{"formula": "La2IrPdZn", "sg": "P4/nmm", "xc": "DFT (r2SCAN)", "E_f [eV/atom]": -0.71}
{"formula": "Ba2YCu3O6F", "sg": "Pmmm", "xc": "r2SCAN+U", "Ba 5p electron count per atom (filled states)": 5.9, "Ba 5p-band center vs. VBM (occupied states) [eV]": -11.14, "Y 4d electron count per atom (filled states)": 1.2, "Y 4d-band center vs. VBM (occupied states) [eV]": -3.26, "Cu 3d electron count per atom (filled states)": 9.2, "Cu 3d-band center vs. VBM (occupied states) [eV]": -3.90}
{"formula": "Cs2NaMg2H7", "sg": "I4/mmm", "xc": "r2SCAN+rVV10", "volume per atom [Å3/atom]": 15.5}
{"formula": "Ta-Nb-V compound Ta2NbV", "sg": "No. 123", "xc": "DFT (r2SCAN)", "Ta 5d electron count per atom (filled states)": 4.0, "normalized first moment of the occupied Ta 5d projected density of states about EF [eV]": -1.85, "Nb 4d electron count per atom (filled states)": 4.4, "normalized first moment of the occupied Nb 4d projected density of states about EF [eV]": -1.77, "V 3d electron count per atom (filled states)": 3.8, "normalized first moment of the occupied V 3d projected density of states about EF [eV]": -1.57}
{"formula": "Sr2AuGaP (strontium gold gallium phosphide)", "sg": "No. 11", "xc": "r2SCAN+rVV10", "theoretical electronic band gap Eg with SOC included [eV]": 0.00}
{"formula": "LiPaAsN", "sg": "No. 129", "xc": "r2SCAN shifted to the HSE06 gap", "real part of the refractive index at 589 nm with the electric field perpendicular to c": 4.34, "real part of the refractive index for E ∥ c at 589 nm": 4.35}
{"formula": "DyNiGa2", "sg": "Cmcm", "xc": "DFT (r2SCAN)", "hyperbolic bandwidth [eV]": 0.00, "average imaginary part of the interband relative permittivity (800–2500 nm)": 27}
{"formula": "TiZnSn", "sg": "Amm2", "xc": "DFT (r2SCAN)", "Im ε_inter at ħω = 3 eV": 17, "Im ε_inter at ħω = 5 eV": 14}